Computed values

F_O in amorphous In-Ga-Zn-O (In:Ga:Zn = 2:3:1), where the host O had one 1.83 Å bond to Ga and two bonds to In of 2.01 and 2.33 Å by HISS (remark: a learned potential made the glass; not checked against measurements; one site in one model) -> Fermi level, counted upwards from the conduction band minimum, at which the ion takes two electrons and parts into a neutral O vacancy and a distant ion (charge +1) -0.45 eV
F on O's site in amorphous Ga-Zn oxide (Ga:Zn = 1:2), at an O site originally bonded to Zn at 1.96 Å, Zn at 1.97 Å, Zn at 1.99 Å, Zn at 2.00 Å by DD-PBE0 (remark: a learned potential made the glass; not checked against measurements; one site in one model) -> Fermi level, counted upwards from the conduction band minimum, at which the ion takes two electrons and parts into a neutral O vacancy and a distant ion (charge +1) -0.22 eV
Cl_O in amorphous In-Ga-Zn-O (In:Ga:Zn = 2:1:2), first shell of the O site before the defect is introduced: Zn at 2.01 Å, In at 2.08, 2.19 and 2.24 Å by HISS (remark: a learned potential made the glass; not checked against measurements; one site in one model) -> Fermi level, counted upwards from the conduction band minimum, at which the ion takes two electrons and parts into a neutral O vacancy and a distant ion (charge +1) -0.12 eV
Cl on O's site in amorphous Ga-Zn oxide (Ga:Zn = 1:1), at an O site originally bonded to Ga at 1.86 Å, Ga at 1.87 Å, Zn at 1.93 Å by r²SCAN (remark: a learned potential made the glass; not checked against measurements; one site in one model) -> Fermi level, counted upwards from the conduction band minimum, at which the ion takes two electrons and parts into a neutral O vacancy and a distant ion (charge +1) -0.13 eV
fluorine-on-oxygen substitutional defect in InGaZnO$_{4}$ (amorphous, 3 K/ps cooling), where the removed O had bonds to Ga (1.85 Å), Zn (1.97 and 2.14 Å) and In (2.21 Å) by DD-PBE0 (remark: a learned potential made the glass; not checked against measurements; one site in one model) -> Fermi level, counted upwards from the conduction band minimum, at which the ion takes two electrons and parts into a neutral O vacancy and a distant ion (charge +1) 0.35 eV
Cl_O in amorphous In-Ga-Zn-O (In:Ga:Zn = 5:1:6), where the host O had one 1.84 Å bond to Ga and two bonds to In of 2.06 and 2.16 Å by HSE06 (relaxed in HSE06) (remark: a learned potential made the glass; not checked against measurements; one site in one model; a lower form exists) -> Fermi level, counted upwards from the conduction band minimum, at which the ion takes two electrons and parts into a neutral O vacancy and a distant ion (charge +1) 0.04 eV
Cl_O in amorphous In-Ga-Zn-O (In:Ga:Zn = 3:1:1), at the oxygen site with four indium nearest neighbours at 2.10, 2.18, 2.23 and 2.40 Å prior to defect formation by HSE06 (relaxed in HSE06) (remark: a learned potential made the glass; not checked against measurements; one site in one model; includes a lasting rearrangement of the glass) -> Fermi level, counted upwards from the conduction band minimum, at which the ion takes two electrons and parts into a neutral O vacancy and a distant ion (charge +1) 1.39 eV
F_O in amorphous In-Ga-Zn-O (In:Ga:Zn = 10:1:1), where the host O had one 1.87 Å bond to Ga and two bonds to In of 2.19 and 2.31 Å by HSE (remark: a learned potential made the glass; not checked against measurements; one site in one model) -> Fermi level, counted upwards from the conduction band minimum, at which the ion takes two electrons and parts into a neutral O vacancy and a distant ion (charge +1) 1.22 eV
Cl-doped amorphous Ga-Zn-O (one Cl_O, Ga:Zn = 5:1), on a host O site, original nearest neighbours Ga (1.81 Å), Ga (1.92 Å) and Zn (2.02 Å) by HISS (remark: a learned potential made the glass; not checked against measurements; one site in one model) -> Fermi level, counted upwards from the conduction band minimum, at which the ion takes two electrons and parts into a neutral O vacancy and a distant ion (charge +1) -0.53 eV
Cl on O's site in amorphous In-Ga-Zn oxide (In:Ga:Zn = 2:1:1), at an O site originally bonded to Ga at 1.86 Å, Ga at 1.88 Å, Zn at 2.10 Å, In at 2.14 Å by HSE (remark: a learned potential made the glass; not checked against measurements; one site in one model) -> Fermi level, counted upwards from the conduction band minimum, at which the ion takes two electrons and parts into a neutral O vacancy and a distant ion (charge +1) 0.10 eV
F_O in amorphous In-Ga-Zn-O (In:Ga:Zn = 3:2:1), on a host O site, original nearest neighbours Ga (1.86 Å), Ga (1.95 Å) and In (2.15 Å) by DD-PBE0 (remark: a learned potential made the glass; not checked against measurements; one site in one model; a lower form exists; includes a lasting rearrangement of the glass) -> Fermi level, counted upwards from the conduction band minimum, at which the ion takes two electrons and parts into a neutral O vacancy and a distant ion (charge +1) 0.58 eV
F-doped amorphous In-Zn-O (one F_O, In:Zn = 2:1), O site originally coordinated by three In atoms at 2.04, 2.05 and 2.11 Å by DD-PBE0 (remark: a learned potential made the glass; not checked against measurements; one site in one model) -> Fermi level, counted upwards from the conduction band minimum, at which the ion takes two electrons and parts into a neutral O vacancy and a distant ion (charge +1) 0.14 eV
Cl on O's site in amorphous In-Zn oxide (In:Zn = 5:1), mean over sites by DD-PBE0 (remark: a learned potential made the glass; not checked against measurements; the sites that gave a value needn't be typical; some of the neutral vacancies are shallow in r2SCAN, and may ionise in a larger cell) -> Fermi level, counted upwards from the conduction band minimum, at which the ion takes two electrons and parts into a neutral O vacancy and a distant ion (charge +1) 0.92 eV
F_O in amorphous In-Ga-Zn-O (In:Ga:Zn = 1:3:2), at the oxygen position bound to gallium at 1.86, 1.87 and 2.19 Å and to indium at 2.30 Å before defect formation by DD-PBE0 (remark: a learned potential made the glass; not checked against measurements; one site in one model) -> Fermi level, counted upwards from the conduction band minimum, at which the ion takes two electrons and parts into a neutral O vacancy and a distant ion (charge +1) -0.35 eV
Cl_O in amorphous In-Ga-Zn-O (In:Ga:Zn = 4:1:1), first shell of the O site before the defect is introduced: Zn at 2.02 Å, In at 2.16, 2.16 and 2.39 Å by HSE06 (relaxed in HSE06) (remark: a learned potential made the glass; not checked against measurements; one site in one model) -> Fermi level, counted upwards from the conduction band minimum, at which the ion takes two electrons and parts into a neutral O vacancy and a distant ion (charge +1) 0.66 eV
Cl-doped amorphous In-Ga-O (one Cl_O, In:Ga = 1:2), where the host O had one 1.83 Å bond to Ga and two bonds to In of 2.06 and 2.15 Å by HSE06 (relaxed in HSE06) (remark: a learned potential made the glass; not checked against measurements; one site in one model) -> Fermi level, counted upwards from the conduction band minimum, at which the ion takes two electrons and parts into a neutral O vacancy and a distant ion (charge +1) 0.26 eV